First-principles data

Calculations on the 11 O atoms (those within 4 Å of the defect) at an O vacancy (charge +2; the missing O was bonded to 3 In; nearest metals In at 2.3 Å, In at 2.5 Å, In at 3.2 Å, In at 3.6 Å and In at 3.7 Å) in amorphous In-Zn oxide (In:Zn = 5:1) with DFT (r2SCAN) (remark: not checked against measurements; a learned potential made the glass; includes a lasting rearrangement of the glass; without the cell's charged background, about 0.2 eV higher per unit of positive charge) yield a mean initial-state ΔE_B(O 1s) relative to the same atoms with no defect of -0.03 eV.

With PBEsol on HSE06 geometries, we obtain for the model's 7 O atoms bonded to two Hf and one Zn in the amorphous HfO2 in a stack of amorphous InGa3Zn2O8 with an amorphous HfO2 overlayer (remark: atoms' shifts narrowly missed their lab check; one small model of the interface) an average O 1s binding-energy shift in the initial-state approximation, referenced to the mean of the oxygen atoms inside the amorphous HfO2 of 0.16 eV, a min ΔE_B(O 1s, initial state) relative to the amorphous HfO2 interior mean of -0.04 eV and a highest O 1s core-level BE shift excluding final-state effects, referenced to the mean line inside the amorphous HfO2 of 0.49 eV.

Calculations on the 12 non-hydroxyl O atoms (those within 4 Å of the defect) at interstitial H (charge +1; as a hydroxyl; nearest metals In at 2.5 Å, In at 2.7 Å, Ga at 2.7 Å, In at 2.7 Å and In at 2.9 Å) in a-In-Ga-O (cation ratio In:Ga = 2:1) with DFT (r2SCAN) (remark: not checked against measurements; a learned potential made the glass; without the cell's charged background, about 0.2 eV higher per unit of positive charge) yield a mean initial-state ΔE_B(O 1s) relative to the same atoms with no defect of 0.15 eV.

With DFT (r2SCAN), we obtain for the 13 O atoms (those within 4 Å of the defect) at interstitial H (charge -1; as H on metal; nearest metals Ga at 1.5 Å, In at 2.3 Å, Ga at 2.3 Å, Ga at 3.5 Å and Ga at 3.5 Å) in a-In-Ga-O (cation ratio In:Ga = 1:5) (remark: not checked against measurements; a learned potential made the glass; usually not the lowest form at this charge; includes a lasting rearrangement of the glass; without the cell's charged background, about 0.2 eV higher per unit of positive charge) a mean initial-state ΔE_B(O 1s) relative to the same atoms with no defect of -0.17 eV.

Calculations on the 12 O atoms (those within 4 Å of the defect) at an O vacancy (charge 0; the missing O was bonded to 4 Zn; nearest metals Zn at 1.5 Å, Zn at 1.6 Å, Zn at 1.7 Å, Zn at 2.9 Å and Zn at 3.2 Å) in amorphous In-Ga-Zn oxide (In:Ga:Zn = 5:1:6) with DFT (r2SCAN) (remark: not checked against measurements; a learned potential made the glass) yield a mean initial-state ΔE_B(O 1s) relative to the same atoms with no defect of -0.02 eV.

Calculations on the 10 non-hydroxyl O atoms (those within 4 Å of the defect) at interstitial H (charge -1; as a hydroxyl; nearest metals Zn at 2.3 Å, Ga at 2.5 Å, Ga at 3.1 Å, Zn at 3.4 Å and Ga at 3.4 Å) in a-Ga-Zn-O (cation ratio Ga:Zn = 2:1) with DFT (r2SCAN) (remark: not checked against measurements; a learned potential made the glass; metals trap two of the electrons; without the cell's charged background, about 0.2 eV higher per unit of positive charge) yield a mean initial-state ΔE_B(O 1s) relative to the same atoms with no defect of -0.15 eV.

With DFT (r2SCAN), we obtain for the 11 O atoms (those within 4 Å of the defect) at interstitial H (charge -1; as H on metal; nearest metals In at 1.9 Å, In at 2.0 Å, In at 3.0 Å, Zn at 3.5 Å and Zn at 3.6 Å) in amorphous In-Ga-Zn oxide (In:Ga:Zn = 2:1:3) (remark: not checked against measurements; a learned potential made the glass; usually not the lowest form at this charge; includes a lasting rearrangement of the glass; without the cell's charged background, about 0.2 eV higher per unit of positive charge) a mean initial-state ΔE_B(O 1s) relative to the same atoms with no defect of -0.02 eV.

Calculations on the 12 O atoms (those within 4 Å of the defect) at an O vacancy (charge 0; the missing O was bonded to 1 Ga and 3 Zn; nearest metals Zn at 1.7 Å, Zn at 1.7 Å, Zn at 1.9 Å, Ga at 2.1 Å and Ga at 3.3 Å) in non-crystalline In–Ga–Zn oxide with [In]:[Ga]:[Zn] = 1:3:6 with DFT (r2SCAN) (remark: not checked against measurements; a learned potential made the glass) yield a mean initial-state ΔE_B(O 1s) relative to the same atoms with no defect of 0.04 eV.

With DFT (r2SCAN), we obtain for the 12 non-hydroxyl O atoms (those within 4 Å of the defect) at interstitial H (charge +1; as a hydroxyl; nearest metals Zn at 2.3 Å, Zn at 2.4 Å, In at 2.5 Å, Zn at 2.5 Å and Zn at 2.6 Å) in a-In-Zn-O (cation ratio In:Zn = 1:2) (remark: not checked against measurements; a learned potential made the glass; without the cell's charged background, about 0.2 eV higher per unit of positive charge) a mean initial-state ΔE_B(O 1s) relative to the same atoms with no defect of 0.08 eV.

With DFT (r2SCAN), we obtain for the 9 non-hydroxyl O atoms (those within 4 Å of the defect) at interstitial H (charge -1; as a hydroxyl; nearest metals Zn at 2.4 Å, Zn at 2.5 Å, Zn at 2.5 Å, Zn at 2.6 Å and Ga at 2.8 Å) in a-Ga-Zn-O (cation ratio Ga:Zn = 1:5) (remark: not checked against measurements; a learned potential made the glass; metals trap two of the electrons, and in HSE06 such forms are almost never as stable as charge +1; includes a lasting rearrangement of the glass; without the cell's charged background, about 0.2 eV higher per unit of positive charge) a mean initial-state ΔE_B(O 1s) relative to the same atoms with no defect of 0.09 eV.

With DFT (r2SCAN), we obtain for the 12 O atoms (those within 4 Å of the defect) at an O vacancy (charge +2; the missing O was bonded to 1 In and 3 Ga; nearest metals Ga at 2.1 Å, Ga at 2.2 Å, Ga at 2.3 Å, In at 2.5 Å and Ga at 3.1 Å) in non-crystalline In–Ga–Zn oxide with [In]:[Ga]:[Zn] = 1:4:1 (remark: not checked against measurements; a learned potential made the glass; includes a lasting rearrangement of the glass; without the cell's charged background, about 0.2 eV higher per unit of positive charge) a mean initial-state ΔE_B(O 1s) relative to the same atoms with no defect of 0.25 eV.

Calculations on the 11 non-hydroxyl O atoms (those within 4 Å of the defect) at interstitial H (charge -1; as a hydroxyl; nearest metals In at 2.6 Å, In at 2.7 Å, In at 2.7 Å, In at 2.8 Å and In at 2.9 Å) in amorphous In-Ga-Zn oxide (In:Ga:Zn = 2:3:1) with DFT (r2SCAN) (remark: not checked against measurements; a learned potential made the glass; it may ionize in a larger cell; metals trap two of the electrons, and in HSE06 such forms are almost never as stable as charge +1; includes a lasting rearrangement of the glass; without the cell's charged background, about 0.2 eV higher per unit of positive charge) yield a mean initial-state ΔE_B(O 1s) relative to the same atoms with no defect of -0.13 eV.

Calculations on the 11 O atoms (those within 4 Å of the defect) at an O vacancy holding one H (charge +1; as H on metal; the missing O was bonded to 1 Ga and 3 Zn; nearest metals Ga at 1.9 Å, Zn at 2.0 Å, Zn at 2.5 Å, Zn at 2.6 Å and Zn at 3.5 Å) in amorphous Ga-Zn oxide (Ga:Zn = 1:2) with DFT (r2SCAN) (remark: not checked against measurements; a learned potential made the glass; without the cell's charged background, about 0.2 eV higher per unit of positive charge) yield a mean initial-state ΔE_B(O 1s) relative to the same atoms with no defect of 0.02 eV.

With DFT (r2SCAN), we obtain for the 10 non-hydroxyl O atoms (those within 4 Å of the defect) at interstitial H (charge -1; as a hydroxyl; nearest metals Zn at 2.3 Å, Zn at 2.4 Å, In at 3.0 Å, Ga at 3.0 Å and In at 3.0 Å) in non-crystalline InGaZnO4 formed by cooling at 270 kelvin per picosecond (remark: not checked against measurements; a learned potential made the glass; metals trap two of the electrons, and in HSE06 such forms are almost never as stable as charge +1; without the cell's charged background, about 0.2 eV higher per unit of positive charge) a mean initial-state ΔE_B(O 1s) relative to the same atoms with no defect of -0.10 eV.

With DFT (r2SCAN), we obtain for the 12 O atoms (those within 4 Å of the defect) at an O vacancy (charge +2; the missing O was bonded to 2 In and 2 Zn; nearest metals Zn at 2.3 Å, In at 2.3 Å, In at 2.4 Å, Zn at 2.9 Å and Zn at 3.2 Å) in non-crystalline In–Ga–Zn oxide with [In]:[Ga]:[Zn] = 1:1:2 (remark: not checked against measurements; a learned potential made the glass; includes a lasting rearrangement of the glass; without the cell's charged background, about 0.2 eV higher per unit of positive charge) a mean initial-state ΔE_B(O 1s) relative to the same atoms with no defect of 0.34 eV.

Calculations on the 12 non-hydroxyl O atoms (those within 4 Å of the defect) at interstitial H (charge -1; as a hydroxyl; nearest metals Ga at 2.3 Å, In at 2.6 Å, In at 2.8 Å, In at 2.8 Å and Ga at 3.0 Å) in non-crystalline In–Ga–Zn oxide with [In]:[Ga]:[Zn] = 3:1:2 with DFT (r2SCAN) (remark: not checked against measurements; a learned potential made the glass; it may ionize in a larger cell; metals trap two of the electrons, and in HSE06 such forms are almost never as stable as charge +1; without the cell's charged background, about 0.2 eV higher per unit of positive charge) yield a mean initial-state ΔE_B(O 1s) relative to the same atoms with no defect of -0.02 eV.

With DFT (r2SCAN), we obtain for the 18 O atoms (those within 4 Å of the defect) at an O vacancy with one H 2.5 Å away (charge -1; as H on metal; the missing O was bonded to 3 In and 1 Zn; the metals nearest to the vacant site are In at 1.6 Å, In at 1.8 Å, Zn at 2.7 Å, In at 2.7 Å and In at 3.3 Å) in non-crystalline In–Ga–Zn oxide with [In]:[Ga]:[Zn] = 5:1:3 (remark: not checked against measurements; a learned potential made the glass; metals trap two of the electrons, and in HSE06 such forms are almost never as stable as charge +1; without the cell's charged background, about 0.2 eV higher per unit of positive charge) a mean initial-state ΔE_B(O 1s) relative to the same atoms with no defect of -0.15 eV.

With DFT (r2SCAN), we obtain for the 11 O atoms (those within 4 Å of the defect) at an O vacancy (charge 0; the missing O was bonded to 3 Ga; nearest metals Ga at 1.6 Å, Ga at 2.5 Å, Zn at 2.6 Å, Ga at 2.6 Å and Ga at 3.3 Å) in non-crystalline In–Ga–Zn oxide with [In]:[Ga]:[Zn] = 1:3:2 (remark: not checked against measurements; a learned potential made the glass) a mean initial-state ΔE_B(O 1s) relative to the same atoms with no defect of -0.05 eV.

Calculations on the 13 non-hydroxyl O atoms (those within 4 Å of the defect) at interstitial H (charge -1; as a hydroxyl; nearest metals Ga at 2.4 Å, Ga at 2.5 Å, Ga at 2.8 Å, Ga at 3.0 Å and Ga at 3.2 Å) in a-Ga-Zn-O (cation ratio Ga:Zn = 5:1) with DFT (r2SCAN) (remark: not checked against measurements; a learned potential made the glass; metals trap two of the electrons; includes a lasting rearrangement of the glass; without the cell's charged background, about 0.2 eV higher per unit of positive charge) yield a mean initial-state ΔE_B(O 1s) relative to the same atoms with no defect of -0.14 eV.

With DFT (r2SCAN), we obtain for the 19 O atoms (those within 4 Å of the defect) at an O vacancy with one H 3.3 Å away (charge -1; as H on metal; the missing O was bonded to 3 In; the metals nearest to the vacant site are In at 1.4 Å, In at 1.9 Å, In at 2.3 Å, In at 3.1 Å and In at 3.8 Å) in amorphous In2O3 (remark: not checked against measurements; a learned potential made the glass; metals trap two of the electrons, and in HSE06 such forms are almost never as stable as charge +1; without the cell's charged background, about 0.2 eV higher per unit of positive charge) a mean initial-state ΔE_B(O 1s) relative to the same atoms with no defect of -0.07 eV.

Calculations on the 12 O atoms (those within 4 Å of the defect) at interstitial H (charge -1; as H on metal; nearest metals Zn at 1.7 Å, Zn at 1.7 Å, Zn at 1.9 Å, Zn at 3.1 Å and Zn at 3.2 Å) in a-In-Zn-O (cation ratio In:Zn = 1:5) with DFT (r2SCAN) (remark: not checked against measurements; a learned potential made the glass; usually not the lowest form at this charge; without the cell's charged background, about 0.2 eV higher per unit of positive charge) yield a mean initial-state ΔE_B(O 1s) relative to the same atoms with no defect of 0.18 eV.

With DFT (r2SCAN), we obtain for the 10 non-hydroxyl O atoms (those within 4 Å of the defect) at interstitial H (charge -1; as a hydroxyl; nearest metals Zn at 2.5 Å, Zn at 2.6 Å, In at 2.7 Å, In at 2.8 Å and In at 2.9 Å) in a-In-Zn-O (cation ratio In:Zn = 2:1) (remark: not checked against measurements; a learned potential made the glass; metals trap two of the electrons, and in HSE06 such forms are almost never as stable as charge +1; includes a lasting rearrangement of the glass; without the cell's charged background, about 0.2 eV higher per unit of positive charge) a mean initial-state ΔE_B(O 1s) relative to the same atoms with no defect of -0.03 eV.

Calculations on the 12 non-hydroxyl O atoms (those within 4 Å of the defect) at interstitial H (charge +1; as a hydroxyl; nearest metals In at 2.4 Å, In at 2.4 Å, In at 2.8 Å, In at 2.9 Å and In at 2.9 Å) in a-In-Ga-O (cation ratio In:Ga = 3:1) with DFT (r2SCAN) (remark: not checked against measurements; a learned potential made the glass; without the cell's charged background, about 0.2 eV higher per unit of positive charge) yield a mean initial-state ΔE_B(O 1s) relative to the same atoms with no defect of 0.23 eV.

Calculations on the 11 O atoms (those within 4 Å of the defect) at interstitial H (charge -1; as H on metal; nearest metals Zn at 1.6 Å, In at 1.9 Å, In at 3.0 Å, In at 3.4 Å and In at 3.5 Å) in non-crystalline In–Ga–Zn oxide with [In]:[Ga]:[Zn] = 3:1:1 with DFT (r2SCAN) (remark: not checked against measurements; a learned potential made the glass; usually not the lowest form at this charge; without the cell's charged background, about 0.2 eV higher per unit of positive charge) yield a mean initial-state ΔE_B(O 1s) relative to the same atoms with no defect of -0.08 eV.